Simulation summary

Calculations on the (0001) surface of LiC12 (P6/mmm) (ending in 6 C over Li) with r2SCAN+rVV10 yield an outward shift δz of outer C atoms with respect to mid-slab of 0.01 Å. Calculations on Na2Al2Si3O10·2H2O(010) (No. 43) (terminated by H over AlO) with r²SCAN yield an outward shift δz of outer H atoms with respect to mid-slab of -0.23 Å. Calculations on the (001) surface plane of barium phosphide BaP2 (No. 14) (terminated by P over Ba and P) with r2SCAN+rVV10 yield an outward shift δz of outer P atoms with respect to mid-slab of 0.02 Å. Calculations on the (0001) surface plane of niobium chloride Nb3Cl8 (No. 164) (terminated by Cl over 3 Cl) with r2SCAN+rVV10 yield an outward shift δz of outer Cl atoms with respect to mid-slab of 0.02 Å. Calculations on the (001) surface of stannite Cu2ZnGeS4 (I-42m) (ending in half a plane of Cu over 2 S) with r²SCAN yield an outward shift δz of outer Cu atoms with respect to mid-slab of -0.98 Å. With r²SCAN, we obtain for the (101) surface of Lu2BiO2 (I4/mmm) (ending in half a plane of Bi over O) an outward shift δz of outer Bi atoms with respect to mid-slab of -0.54 Å. Calculations on BaSr2MgSi2O8(10-10) (No. 164) (terminated by a half-occupied layer of BaMg over 2 O and SrSiO2) with r²SCAN yield an outward shift δz of outer Mg atoms with respect to mid-slab of -0.42 Å and an outward shift δz of outer Ba atoms with respect to mid-slab of -0.34 Å. With r²SCAN, we obtain for the (10-10) surface plane of hafnium zirconium carbide Hf2ZrC3 (No. 164) (terminated by a half-occupied layer of ZrC over HfC) an outward shift δz of outer C atoms with respect to mid-slab of -0.20 Å and an outward shift δz of outer Zr atoms with respect to mid-slab of -0.12 Å. With r²SCAN, we obtain for the (10-1) surface plane of strontium gallium oxide SrGa2O4 (No. 14) (terminated by a half-occupied layer of Sr over 2 O) an outward shift δz of outer Sr atoms with respect to mid-slab of -0.29 Å. With r²SCAN, we obtain for the (112) surface plane of silver copper oxide Ag2Cu2O3 (No. 141) (terminated by a half-occupied layer of AgCuO2 over AgCuO) an outward shift δz of outer Cu atoms with respect to mid-slab of -0.29 Å and an outward shift δz of outer Ag atoms with respect to mid-slab of -0.08 Å. With r2SCAN+U+rVV10, we obtain for the (01-1) surface plane of indium chromium fluoride In2Cr3F8 (No. 2) (terminated by In (out of InF) over F, F, Cr, InF, F, Cr, F, F (out of InF) and Cr) an outward shift δz of outer In atoms with respect to mid-slab of -3.34 Å. Calculations on SbAsO4(011) (No. 11) (terminated by Sb over O and 2 O) with r2SCAN+rVV10 yield an outward shift δz of outer Sb atoms with respect to mid-slab of -0.31 Å. Calculations on full-Heusler Co2FeAl(111) (terminated by a half-occupied layer of Fe over Co) with r²SCAN yield an outward shift δz of outer Fe atoms with respect to mid-slab of -0.18 Å. With r²SCAN, we obtain for the (001) surface of MgSe2 (Pnnm) (ending in half a plane of MgSe2 over MgSe2) an outward shift δz of outer Mg atoms with respect to mid-slab of -0.50 Å and an outward shift δz of outer Se atoms with respect to mid-slab of 0.03 Å. With r2SCAN+rVV10, we obtain for the (001) surface of LaAuSe2 (Pbcm) (ending in half a plane of AuSe over LaSe) an outward shift δz of outer Au atoms with respect to mid-slab of -0.87 Å and an outward shift δz of outer Se atoms with respect to mid-slab of 0.03 Å. Calculations on the (001) surface plane of strontium aluminum arsenide Sr3AlAs3 (No. 64) (terminated by Sr over 2 Sr) with r2SCAN+rVV10 yield an outward shift δz of outer Sr atoms with respect to mid-slab of 0.00 Å. With r2SCAN+rVV10, we obtain for the (001) surface plane of mercury indium telluride HgIn2Te2 (No. 11) (terminated by Hg over InTe) an outward shift δz of outer Hg atoms with respect to mid-slab of -0.04 Å. With r²SCAN, we obtain for the (10-10) surface plane of cobalt palladium antimonide CoPdSb2 (No. 164) (terminated by Sb over CoPd) an outward shift δz of outer Sb atoms with respect to mid-slab of -0.09 Å. Calculations on the (210) surface plane of aluminum tin oxide Al4SnO7 (No. 31) (terminated by AlO3 over Al) with r²SCAN yield an outward shift δz of outer Al atoms with respect to mid-slab of -0.67 Å. With r²SCAN, we obtain for the (10-10) surface of YMgZn (P-62m) (ending in Y over Zn) an outward shift δz of outer Y atoms with respect to mid-slab of -0.20 Å. With r²SCAN, we obtain for the (10-10) surface plane of strontium niobium oxide Sr5Nb4O15 (No. 165) (terminated by O over Sr2NbO2) an outward shift δz of outer O atoms with respect to mid-slab of 0.47 Å. With r2SCAN+rVV10, we obtain for the (001) surface plane of strontium bismuth oxide Sr6Bi3O2 (No. 139) (terminated by Sr over Bi) an outward shift δz of outer Sr atoms with respect to mid-slab of -0.06 Å. With r²SCAN, we obtain for intermetallic Sc4Pt3Zn(0001) (No. 166) (terminated by a half-occupied layer of Zn over Sc) an outward shift δz of outer Zn atoms with respect to mid-slab of -0.23 Å. With r²SCAN, we obtain for the (10-11) surface plane of hafnium aluminum nitride Hf2AlN (No. 166) (terminated by a half-occupied layer of Al over Hf) an outward shift δz of outer Al atoms with respect to mid-slab of -0.47 Å. Calculations on the (110) surface of FeAs2 (Pnnm) (ending in As over As and 2 Fe) with r²SCAN yield an outward shift δz of outer As atoms with respect to mid-slab of -0.40 Å. With r²SCAN, we obtain for the (110) surface plane of niobium molybdenum antimonide Nb4MoSb4 (No. 87) (terminated by Sb over Nb) an outward shift δz of outer Sb atoms with respect to mid-slab of 0.03 Å. Calculations on MAX-phase Nb2GaC(10-11) (terminated by a half-occupied layer of C over Ga) with r²SCAN yield an outward shift δz of outer C atoms with respect to mid-slab of -0.23 Å. Calculations on intermetallic LaPtAl(100) (No. 62) (terminated by La over Al) with r²SCAN yield an outward shift δz of outer La atoms with respect to mid-slab of -0.12 Å. With r2SCAN+rVV10, we obtain for AlOCl(001) (No. 59) (terminated by Cl over Al) an outward shift δz of outer Cl atoms with respect to mid-slab of 0.00 Å. Calculations on the (010) surface of BaRh2Ge4S6 (Pbca) (ending in half a plane of Ba over S) with r²SCAN yield an outward shift δz of outer Ba atoms with respect to mid-slab of -0.60 Å. With r²SCAN, we obtain for SrGa3(BO3)4(01-12) (No. 155) (terminated by a half-occupied layer of O over GaB, a half-occupied layer of O and O) an outward shift δz of outer O atoms with respect to mid-slab of -0.18 Å. With r²SCAN, we obtain for the (20-1) surface plane of chromium niobium selenide CrNb2Se4 (No. 12) (terminated by Se over Se and Nb) an outward shift δz of outer Se atoms with respect to mid-slab of -0.01 Å.